DFT results

## Pt3Si on an a-HfSiO4 substrate
r²SCAN with HSE06 band edges results
remark: a learned potential made the glass; doubtful
ΦBp: 3.63 eV

## BaW on an a-Al2O3 substrate
r²SCAN with HSE06 band edges results
remark: a learned potential made the glass; doubtful
ΦBp: 5.04 eV

## SbW on an a-SiO2 substrate
r²SCAN with HSE06 band edges results
remark: a learned potential made the glass; doubtful
ΦBp: 4.83 eV

## BeNb on amorphous ZrO2
r²SCAN with HSE06 band edges results
remark: a learned potential made the glass; doubtful
ΦBp: 4.07 eV